Computed values

crystal; symmetry; theory; result
cesium strontium bromide; Cmcm; DD-r2SCANH with spin-orbit coupling; calculated band gap 7.32 eV
CaZnSi2P4; Pc; r²SCAN; formation energy -0.49 eV per atom
C7H4NCl; Pmm2; r2SCAN+D4; volume 19.0 Å³ per atom
MnMo2O7; P312; r2SCAN+U; formation energy -1.95 eV per atom